First-principles data

r2SCAN+rVV10 predicts that the band of the O-H stretch of weakly hydrogen-bonded OH bonded to Si (2 modes per cell) at the reacting site before the step Mo(CO)6 → Mo(CO)5* + CO on α-cristobalite SiO<sub>2</sub>(101) slab bearing 4.9 single silanols (≡Si-OH) per square nanometer of surface (cell area 1.6 nm²) has a mean length of the stretching bonds of 0.968 Å, a Cartesian force constant between the bond's two atoms (along the bond) of 47.1 eV/Å² and a hydrogen-bond length from H to O of 2.30 Å.
r2SCAN+rVV10 predicts that the band of the symmetric N-H stretch of weakly hydrogen-bonded NH2 bonded to Si (5 modes per cell) at the reacting site before the step N-H* + Hf(NMe2)4 → N-Hf(NMe2)3* + HNMe2 on (0001)-oriented β-Si<sub>3</sub>N<sub>4</sub> with 6.0 NH<sub>2</sub> and 6.0 NH surface species per nm² (cell area 1.5 nm²) has a mean length of the stretching bonds of 1.011 Å, a Cartesian force constant between the bond's two atoms (along the bond) of 41.8 eV/Å² and a hydrogen-bond length from H to N of 2.24 Å.
PBEsol gives the band of the O-H stretch of hydrogen-bonded OH2 bonded to Al (the 6th highest in wavenumber of 6 such; one mode per cell) on (3 OH + H<sub>2</sub>O)/AlN(0001) with one adsorbate atop every surface Al (cell area 1.0 nm²) (remark: the slab has an unscreened polarization field) a mean length of the stretching bonds of 1.065 Å.
PBEsol gives the band of the C-C stretch of CH3 bonded to C (mixed with the rock of CH3 bonded to N; rock of CH3 bonded to C; one mode per cell) at the reacting site after the step Si-H* + Hf(NEtMe)4 → Si-NEtMe* + HfH(NEtMe)3 on Si(100)-(2×1), with one H on each dimer atom (1.2 nm² cell) (remark: the product may have lower forms) a mean length of the stretching bonds of 1.519 Å.
PBEsol gives the band of the Ge-O stretch of OH bonded to Ge (one mode per cell) at the reacting site after the step O-H* + Hf(NEtMe)4 → O-Hf(NEtMe)3* + HNEtMe on fully passivated Ge(100)-2×1 with one OH on each dimer atom along one side of the row and one H on each along the other (cell area 1.3 nm²) (remark: the product may have lower forms) a mean length of the stretching bonds of 1.791 Å.
r2SCAN+rVV10 predicts that the band of the Si-H stretch of SiH2 bonded to two Si (2 modes per cell) at the reacting site after the step Si2H6(g) → Si2H5* + H* (at the two atoms of one dimer (bare Si and bare Si)) on clean Si0.75Ge0.25(001)-2×1 (cell area 2.4 nm²) (remark: the product may have lower forms) has a mean length of the stretching bonds of 1.488 Å and a Cartesian force constant between the bond's two atoms (along the bond) of 16.4 eV/Å².
rev-vdW-DF2 gives the band of the B-Cl stretch of Cl bonded to B and Ru (mixed with the Ru-B stretch of B bonded to two Cl and three Ru; one mode per cell) at the reacting site after the step BCl3 → BCl2* + Cl* on clean Ru(0001) (cell area 1.0 nm²) (remark: the product may have lower forms) a mean length of the stretching bonds of 1.883 Å.
PBEsol gives the band of the N-H stretch of NH bonded to three Ga (one mode per cell) at the reacting site after the step H2O(g) → OH* + H* (at two bonded surface atoms (bare Ga and bare N)) on clean GaN(10-10) (cell area 1.3 nm²) (remark: the product may have lower forms) a mean length of the stretching bonds of 1.031 Å.
PBEsol gives the band of the O-H stretch of hydrogen-bonded OH2 bonded to Zr (3 modes per cell) on hydroxylated (-111)-oriented monoclinic ZrO<sub>2</sub> surface with 2.3 × 10¹⁴ terminal OH, 2.3 × 10¹⁴ bridging OH and 2.3 × 10¹⁴ H<sub>2</sub>O per cm² (cell area 1.3 nm²) a mean length of the stretching bonds of 1.035 Å.
r2SCAN+rVV10 predicts that the band of the O-H stretch of hydrogen-bonded OH bonded to two Hf (the lower in wavenumber of 2 such; one mode per cell) at the reacting site after the step O-H* + WF6 → O-WF5* + HF on hydroxylated (-111)-oriented monoclinic HfO<sub>2</sub> surface with 2.3 × 10¹⁴ terminal and 2.3 × 10¹⁴ bridging OH per cm² (cell area 1.3 nm²) (remark: the product may have lower forms) has a mean length of the stretching bonds of 0.984 Å, a Cartesian force constant between the bond's two atoms (along the bond) of 39.4 eV/Å² and a hydrogen-bond length from H to O of 1.88 Å.
rev-vdW-DF2 gives the band of the O-H stretch of OH bonded to two Al (one mode per cell) at the reacting site after the step O-H* + Hf(MeCp)2Me(OMe) → O-Hf(MeCp)2(OMe)* + CH4 on hydroxylated α-Al2O3(0001), with 15.3 bridging OH per nm² (1.4 nm² cell) (remark: the product may have lower forms) a mean length of the stretching bonds of 0.972 Å.
r2SCAN+rVV10 predicts that the band of the Si-N stretch of NH2 bonded to Si (mixed with the motion of the slab's own bonds; antisymmetric Si-N stretch of NH bonded to two Si; 3 modes per cell) on a-Si<sub>2</sub>N<sub>2</sub>O with NH<sub>2</sub>, OH and NH surface densities of 1.7, 3.4 and 3.4 nm⁻² (cell area 1.2 nm²) (remark: one small patch, and a learned potential made the glass) has a mean length of the stretching bonds of 1.703 Å, a Cartesian force constant between the bond's two atoms (along the bond) of 23.6 eV/Å² and a share of the named motion in the band of 31 %.
rev-vdW-DF2 gives the band of the antisymmetric Mo-O stretch of O bonded to three Mo (the lower in wavenumber of 2 such; 8 modes per cell) on Mo(110), with half a layer of O in threefold hollows (2×1) (cell area 1.1 nm²) a mean length of the stretching bonds of 2.052 Å.
rev-vdW-DF2 gives the band of the Si-H stretch of SiH bonded to three C (12 modes per cell) on 4H-SiC(0001) with one Si–H bond at every outermost Si atom (cell area 1.0 nm²) a mean length of the stretching bonds of 1.502 Å.
r2SCAN+rVV10 predicts that the band of the symmetric Si-C stretch of CH3 bonded to Si (one mode per cell) at the reacting site after the step O-H* + SiMe3(NMe2) → O-SiMe3* + HNMe2 on hydroxylated MgO(111), with 13.1 bridging OH per nm² (cell area 0.9 nm²) (remark: the product may have lower forms) has a mean length of the stretching bonds of 1.890 Å and a Cartesian force constant between the bond's two atoms (along the bond) of 13.3 eV/Å².
rev-vdW-DF2 predicts that the band of the Si-H stretch of SiH bonded to two Ge and Si (one mode per cell) at the reacting site after the step SiH4(g) → SiH3* + H* (at the two atoms of one dimer (bare Si and bare Si)) on clean Si0.5Ge0.5(001)-2×1 (cell area 2.5 nm²) (remark: the product may have lower forms) has a mean length of the stretching bonds of 1.507 Å.